## film of tetragonal PtS (110) on tetragonal SrS₂ (100)
r²SCAN+rVV10 results
work of separation per unit area: 0.95 J/m²
closest atomic contact across the interface: 2.26 Å
interfacial dipole: 1.15 eV